crystal	space group	case	expt.	theory	remark	result
Ba3ZrO5	P4/mmm	-	-	r2SCAN meta-GGA	-	ΔE_f -3.2 eV/atom
Pt2CuGa	I4/mmm	-	-	r2SCAN meta-GGA	-	atomic volume 14 Å³ per atom
Bi2SiTe5	P-1	-	-	r2SCAN+rVV10	-	ΔE_f -0.2 eV/atom
Rh5AuC4	C2/m	-	-	r2SCAN meta-GGA	-	atomic volume 12 Å³ per atom
Cu3Cr2F17	C2/m	-	-	r2SCAN+rVV10	-	bulk elastic modulus 42 GPa
ScTi3N5	Cmcm	-	-	r2SCAN meta-GGA	-	magnetic moment per atom 0.0 Bohr magnetons per atom
BeCN2	Pbcm	-	-	HSE06 hybrid DFT	-	calculated direct band gap 2.63 eV
MnInSi	P-1	-	-	r2SCAN meta-GGA	the magnetic order is undecided	magnetic moment per atom 0.7 Bohr magnetons per atom
Cu3AlP2	P3m1	no spin	-	r2SCAN+rVV10	-	atomic volume 15 Å³ per atom
Cu8In6RhSnO16	R-3m	double counting: following, bands: pbesol, kelvin: 600	-	PBEsol+DMFT at 600 K, paramagnetic	-	DMFT bandgap E_g in the PM phase 0.0 eV; ratio of the DMFT effective mass to the band mass 1.01; electronic specific heat coefficient γ per formula unit from dynamical mean-field theory 3.5 mJ/(mol K²); largest long-lived local moment along one axis in paramagnetic DMFT 0.03 μB; largest instantaneous local magnetic moment along one axis from DMFT 1.01 μB
RbK5Si6B18	Cm	-	-	r2SCAN meta-GGA	-	G 87.4 GPa; Young's modulus E 202 GPa
Ni2ScNbO6	P-1	-	-	r2SCAN+U	-	calculated density 5.41 g/cm³; formation energy ΔE_cp relative to the most competing phases 28 meV per atom
Y4B3	Pmma	-	-	r2SCAN meta-GGA	the magnetic order is undecided	magnetic moment per atom 0.2 Bohr magnetons per atom
NiSn2O5	P21/m	-	-	r2SCAN+U+rVV10	-	highest magnetic moment on any atom 1.66 μB; μ_0M 0.00 T; energy of the lowest non-ferromagnetic order relative to the ferromagnetic state -2 meV per magnetic atom
NiBBi	Pc	-	-	r2SCAN+rVV10	-	calculated band gap E_g 0.0 eV
Bi2Cu4S5	R-3m	-	-	r2SCAN meta-GGA	-	atomic volume 19 Å³ per atom
In2AlN2	P21	-	-	r2SCAN meta-GGA	-	magnetic moment per atom 0.0 Bohr magnetons per atom
Lu2O3	R-3c	-	Lu2O3 (Ia-3): density 9.41 g/cm³	r2SCAN meta-GGA	-	calculated density 9.72 g/cm³; atomization energy per atom 7.25 eV/atom
TiS3	P21/m	-	density 3.25 g/cm³ (x-ray)	r2SCAN+rVV10	-	calculated density 3.22 g/cm³; formation energy ΔE_cp relative to the most competing phases -24 meV per atom; atomization energy per atom 4.68 eV/atom
Cr5B2	Cmmm	-	-	r2SCAN meta-GGA	-	highest magnetic moment on any atom 2.41 μB; μ_0M 0.03 T; absolute DOS spin polarization at E_F 1 %
CoRuO3	Pmn21	-	-	r2SCAN+U	-	calculated density 6.30 g/cm³; formation energy ΔE_cp relative to the most competing phases 35 meV per atom; density of states at the Fermi energy 0.24 per eV per atom
Au2RuMoO6	C2	-	-	r2SCAN meta-GGA	-	magnetic moment per atom 0.0 Bohr magnetons per atom
V4CP2	Pbam	-	-	r2SCAN meta-GGA	-	atomic volume 12 Å³ per atom
Li14Cu2Os7Ta9O48	R3	-	-	r2SCAN+U	-	magnetic moment per atom 0.0 Bohr magnetons per atom
Ba2Zn11Mn2As2Te6Se6	P2221	-	-	r2SCAN+rVV10	-	ΔE_f -0.8 eV/atom
TiCu3Au2	Cmce	-	-	r2SCAN meta-GGA	-	ΔE_f -0.2 eV/atom
Sc8Ti10N21	Cm	-	-	r2SCAN meta-GGA	-	calculated density 4.41 g/cm³; formation energy ΔE_cp relative to the most competing phases 61 meV per atom; atomization energy per atom 6.46 eV/atom; density of states at the Fermi energy 0.08 per eV per atom
MgIn2Te4	I-4	light: 520, lifetime: 1, gap: G0W0, bands: semilocal	-	a photovoltaic cell's simulation (drift-diffusion, with G0W0's gap and AMSET on r2SCAN's bands)	-	laser power converter efficiency at a wavelength of 520 nm 59.2 %; open-circuit voltage under 520 nm laser illumination 1.68 V; short-circuit current per unit incident power under 520 nm laser illumination 404 mA/W; PV cell fill factor under monochromatic laser light at 520 nm 87 %
Li2Mn3GeO6	P31m	-	-	r2SCAN+U	-	calculated density 3.93 g/cm³; formation energy ΔE_cp relative to the most competing phases 45 meV per atom
YFeRu	Imma	(103) surface	-	r2SCAN meta-GGA	-	surface formation energy 1.8 J m-2
In2CrO3	P-3	-	-	the learned potential PET-OMATPES, at its own relaxed structure and not DFT's	-	mean atomic volume of the MLFF-optimized structure 14.29 Å³ per atom; formation energy from a machine learning potential at its own optimized geometries -1.742 eV/atom; ΔE_MLIP vs. competing phases (all phases MLIP-relaxed) 54 meV per atom
Co3NiIn6	Cm	-	-	r2SCAN meta-GGA	-	calculated density 8.52 g/cm³; formation energy ΔE_cp relative to the most competing phases 81 meV per atom; atomization energy per atom 3.31 eV/atom; density of states at the Fermi energy 0.37 per eV per atom